Calculated properties

r2SCAN predicts that V substituting for Ti in LiNbO3-type ZnTiO3 [R3c] (1 in 8) (remark: doubtful: the run may have ended in a false, metastable or unconverged electronic or spin state) has an average distance from the dopant site to its 3 nearest neighbors of 1.842 Å. r2SCAN+rVV10 predicts that Ga substituting for Ge (site 3 of 4) in Ge4SSe3 [Pm] (25% Ga) (remark: doubtful: two programs disagree under rev-vdW-DF2) has an average distance from the dopant site to its 3 nearest neighbors of 2.464 Å.